Calculated properties

Calculations on a surface O atom (bonded to H and Zr, and to Cl of the adsorbate; 0.8 Å above the adsorbate-free surface's top heavy atom) beside reacted ClF3 (split into ClF (on O) and 2 × F (on Zr)) on hydroxylated m-ZrO₂(-111) slab with 4.5 bridge-bonded OH per nm² of surface (coverage 0.75 per nm²) with r²SCAN on r²SCAN+rVV10 geometries (remark: other products may be lower; less sure, as electrons probably drifted into a level that the hole pulls down) yield a Bader charge of O (with the core hole, counting its charge) of -0.69 e.
With r²SCAN-D4//ωB97X-D3(BJ), we obtain for the gas-phase dissociative electron attachment e⁻ + Mo(NtBu)2F2 → Mo(NtBu)F2⁻ + NtBu (remark: not checked against measurements) a thermochemical threshold energy at 0 K of 3.52 eV.
With dielectric-dependent range-separated hybrid r²SCAN, we obtain for Re on B's site in free-standing monolayer h-BN a most stable charge with Fermi level in mid gap of 0.00 e, a highest stable charge of 1 e and a lowest stable charge of -1 e.
With scalar-relativistic r²SCAN, we obtain for an isolated neutral F–S atom pair (lowest electronic state found, relative to the separate atoms) (remark: not checked against measurements) an interaction energy (0.8 Å apart) of 71.55 eV, an interaction energy (0.9 Å apart) of 37.59 eV, an interaction energy (1 Å apart) of 18.62 eV, an interaction energy (1.1 Å apart) of 7.983 eV, an interaction energy (1.2 Å apart) of 2.059 eV and an interaction energy (1.3 Å apart) of -1.169 eV.
With ωB97X-D3(BJ), we obtain for the gas-phase proton-transfer reaction NbCl₅ + H₂O₂ → Nb(OOH)Cl₄ + HCl an activation entropy at 298 K and 1 bar (from separated reactants, singlet path) of -158.7 J/(mol K) and a zero-point contribution to the activation enthalpy (from separated reactants, singlet path) of -8.8 kJ/mol.
With RPBE//rev-vdW-DF2, we obtain for the reaction CH3C(CH2)(O)C(CH)CH2* + O* → CH3C(CH)(O)C(CH)CH2* + OH* on Ru(10-11) (remark: not checked against measurements) a reaction energy (each species adsorbed separately) of 0.74 eV.
Calculations on the reaction OH* + Hacac → acac* + H2O (Hacac = acetylacetone (enol)) on methylated a-SiO₂ (SiOCH model) with 2.8 Si-CH₃ and 1.4 OH per nm² (1.45 nm² cell, gas at 10 Pa) with transition-state theory on HSE06-D3(BJ)//r²SCAN+rVV10 (remark: r2SCAN+rVV10 missed its lab check on sticking probabilities; a higher saddle may lie on the way; a lower path may exist; one patch of a glass that a learned potential made; the slab may have a lower form) yield a Arrhenius activation energy of the reaction from the adsorbed state (250 °C) of 1.42 eV, a log10 of the rate constant of the reaction from the adsorbed state in s⁻¹ (250 °C) of -1.6, a log10 of the reverse rate constant in s⁻¹ (250 °C) of 7.9 and a log10 of the reaction probability per collision (250 °C) of -11.6.
With PBEsol + Boltzmann transport with a constant mean free path, we obtain for α-ThSi2-type lanthanum disilicide (No. 141) (r2SCAN structure) (remark: the same calculation in r2SCAN missed its lab check) an apparent carrier density from the size of the mean Hall coefficient at 295 K of 4.33 ×10²² cm⁻³ and a Hall mobility at 295 K per nm of mean free path of 1.04 cm²/(V s).